Formula  Functional  Remark  Enthalpy of reaction at 298 K [kJ mol⁻¹]
gas-phase ligand exchange WH2Cp2 + AlH3 → WH3Cp + AlH2Cp  PW6B95-D3(BJ)//ωB97X-D3(BJ)  not checked against measurements; a ground state's spin is unsure; strong spin-orbit coupling is left out  252.2